| formula | symmetry | case | functional | B_0 [GPa] |
|---|---|---|---|---|
| CsIF₆ | R3̄m | - | PET-MAD-S 1.6 (machine-learned potential) | 13 |
| HfCdO₃ | R3̄ | - | DFT (r2SCAN) | 160 |
| FePtCu2 | I-4m2 | - | DFT (PBEsol) | 199 |
| Pt₇Co₂ | P3̄1m | - | SevenNet-0 (machine-learned potential) | 192 |
| NiMnF₆ | R3̄ | - | DFT (PBEsol) | 37 |
| Ti₅TaC₂ | Pm | - | PET-OMat-S (machine-learned potential) | 143 |
| AlCuNi₂ | P4/mmm | - | DFT (r2SCAN) | 187 |
| wurtzite-derived Mg₂SbN₃ | - | - | DFT (PBEsol) | 121 |
| In₈AuAg₃ | I4₁22 | - | PET-MAD-S 1.6 (machine-learned potential) | 56 |
| Zr₄GeC₂Se | P6̄m2 | - | MACE-MPA-0 (machine-learned potential) | 149 |
| Al₂ZrN | Cmmm | - | PET-OMAD-S (machine-learned potential) | 138 |
| Zn₃Cd₃S₂Se₄ | Pm | - | Stillinger-Weber (force field) | 66 |
| CoPt₄Fe₅ | P4/mmm | - | EAM (force field) | 193 |
| H₈Zn₃P₂O₁₂ | P2₁/c | - | DFT (PBEsol) | 73 |
| BaScSiF | P4/nmm | - | vdW-DF3-opt2 | 45 |
| BaRu2SbP | I4mm | on the lattice of BaRu2AsP | hybrid DFT (HSE06) | 108 |